DFT results

compound  system  functional  remark  result
thermal ALD MoSi$_{2}$ (substrate: hexagonal MoSi$_{2}$(10$\bar{1}$1), termination: Si, pulse order: MoF$_{5}$, SiH$_{3}$Cl)  doses: 10 Pa for 2 s then 100 Pa for 10 s, with 5 s purges  a mean-field microkinetic model on rev-vdW-DF2 (worse than guessing on published processes)  this model missed its lab check; some by-products' volatility is assumed; saturation is unsure, as dense layers rebuild the surface; self-limited growth; the amount may depend on the film's assumed reach  net Mo growth per cycle (300 °C) 7.3 atoms/nm²; net Si growth per cycle (300 °C) 13 atoms/nm²; net Mo growth per cycle (400 °C) 18 atoms/nm²; net Si growth per cycle (400 °C) 37 atoms/nm²
Mo deposition on an Mo(110) substrate by thermal ALD with sequential exposures to MoO$_{2}$F$_{2}$ and then H$_{2}$  doses: 10 Pa for 2 s then 100 Pa for 10 s, with 5 s purges  a mean-field microkinetic model on RPBE//rev-vdW-DF2 (worse than guessing on published processes)  this model missed its lab check; saturation is unsure, as dense layers rebuild the surface; no growth of Mo; that may be false, as this functional puts deposition too far uphill  net Mo growth per cycle (100 °C) 0.00 atoms/nm²; net Mo growth per cycle (200 °C) 0.00 atoms/nm²; net Mo growth per cycle (300 °C) 0.00 atoms/nm²; net Mo growth per cycle (400 °C) 0.00 atoms/nm²
thermally activated (plasma-free) ALD of Mo$_{3}$Si on Mo$_{3}$Si(110) with Si termination, exposures in the order MoCl$_{4}$, SiCl$_{4}$, H$_{2}$  doses: 10 Pa for 2 s then 100 Pa for 10 s then 100 Pa for 10 s, with 5 s purges  a mean-field microkinetic model on RPBE//rev-vdW-DF2 (worse than guessing on published processes)  this model missed its lab check; self-limited growth, off the film's composition  net Mo growth per cycle (200 °C) 1.1 atoms/nm²; net Si growth per cycle (200 °C) 0.00 atoms/nm²; net Mo growth per cycle (300 °C) 0.40 atoms/nm²; net Si growth per cycle (300 °C) 0.00 atoms/nm²